DFT results

We ran ωB97M-V//ωB97X-D3(BJ) on gaseous CoI3 (name: cobalt triiodide) (remark: not checked against measurements) and found that its first vertical ionization energy is 8.88 eV and its adiabatic IP (cation undergoes rearrangement) is 8.35 eV.
We ran ωB97M-V//ωB97X-D3(BJ) on gaseous As(OEt)3 (name: triethoxyarsine) (remark: not checked against measurements) and found that its first vertical ionization energy is 9.41 eV and its adiabatic IE is 8.72 eV.
When gaseous SeH(vinyl) (name: hydrido(vinyl)selenium) is calculated with B2GP-PLYP-D3(BJ)//ωB97X-D3(BJ) (remark: not checked against measurements), the first vertical ionization energy is 8.60 eV and the adiabatic IE is 8.52 eV.
We ran PBE0-D3(BJ)//ωB97X-D3(BJ) on gaseous AuBr2 (name: gold dibromide) (remark: not checked against measurements) and found that its first vertical ionization energy is 9.92 eV, its vertical electron affinity is 4.02 eV, its adiabatic electron affinity (EA_a) is 4.10 eV and its anion VDE is 4.21 eV.